DFT results

According to r²SCAN, GaAl3N3As in Cm (at 4 GPa) (remark: without LO-TO splitting) has an ω_max(Γ) of 666 cm^-1.
According to MACE-MPA-0 (machine-learned potential), tetragonal Rb₃AgBr₂ in #139 (remark: without LO-TO splitting) has an ω_max(Γ) of 86 cm^-1.
According to HSE03, PtRh2Ga in Cmmm (remark: without LO-TO splitting) has an ω_max(Γ) of 243 cm^-1.
According to PBEsol, Co4AlIn2Ge in Pmmm (+3% biaxial strain in the (001) plane) (remark: without LO-TO splitting) has an ω_max(Γ) of 282 cm^-1.